DFT results

formula & case & method & remark & result \\
\hline
bare ruthenium(0001) & reaction Ru(tmm)(CO)3 → Ru(tmm)(CO)2* + CO* (Ru(tmm)(CO)3 = tricarbonyl(trimethylenemethane)ruthenium) at a full inhibitor layer of trimethylamine (bound by NMe3 → C3H8N* + ½ H2; 3.2 per nm²), less one molecule per cell,, slab cell with a surface area of 1.57 nm² & r2SCAN+rVV10 & not checked against measurements; the inhibitors move aside, over an unknown barrier & reaction energy (from the separated reactants to the adsorbed products) -3.02 eV \\
the reaction Al(CH3)F* → Al(CH3)* + F* on Mo(111) & - & r2SCAN+rVV10//rev-vdW-DF2 & this method puts whole depositions too far uphill & reaction energy (each species adsorbed separately) 0.47 eV \\